First-principles data

CaB6 (Pm-3m) / DFT (r2SCAN) / ΔH_f: -0.48 eV atom⁻¹ [measured: formation enthalpy = -28.6 kcal/mol (298 K)]
TiSiC2 (P3m1, no. 156) / DFT-PBEsol / elastic tensor component C13: 135.9 GPa / elastic tensor component C33: 192.0 GPa / elastic tensor component C44: 70.88 GPa / Poisson's ratio (Voigt–Reuss–Hill average): 0.311 / longitudinal sound speed in the polycrystalline material: 8.868 km/s / transverse acoustic velocity v_T in polycrystalline form: 4.646 km/s
CaBe2P2 (P-3m1, no. 164) / DFT-PBEsol (remark: without LO-TO splitting) / maximum zone-center phonon frequency (no LO-TO splitting): 522 1/cm
MgAl2O4 spinel (Fd-3m), -1% uniaxial strain along [001] / DFT-PBEsol (remark: doubtful) / direction-averaged hole mass m_h (harmonic mean): 3.339 mₑ